{"compound": "dissociative electron attachment to gas-phase C2H5Br forming CH3⁻ and CH2Br", "system": "parent molecule: bromoethane", "method": "r²SCAN-D4//ωB97X-D3(BJ)", "remark": "not checked against measurements", "thermochemical onset at 0 K [eV]": 3.59}
{"compound": "amorphous WO3 surface bearing 4.1 OH groups per square nanometer, a model of the native oxide on W metal", "system": "reaction EtOH → OEt* + H* (by O-H scission; EtOH = ethanol), 1.46 nm² supercell", "method": "ωB97M-V//r²SCAN+rVV10", "remark": "not checked against measurements; one patch of a glass that a learned potential made", "reaction energy from the separated reactants to the adsorbed products [eV]": -0.55}
{"compound": "Zn and Si co-doped wurtzite GaN (16.7% and 16.7% of cation sites, respectively)", "system": "(0001) epitaxial film, -2% biaxial strain, alloy modeled by one Ga32Zn8Si8N48 SQS", "method": "PBEsol", "remark": "not checked against measurements", "a-axis lattice constant [angstrom]": 3.090, "cell length c [angstrom]": 5.191}
{"compound": "gaseous AlH(NH2)", "system": "name: amidohydridoaluminium", "method": "ωB97M-V//ωB97X-D3(BJ)", "cation relaxation energy (E_relaxed − E_neutral geometry) [eV]": -0.90, "ΔE for anion relaxation from the neutral equilibrium structure [eV]": -0.30}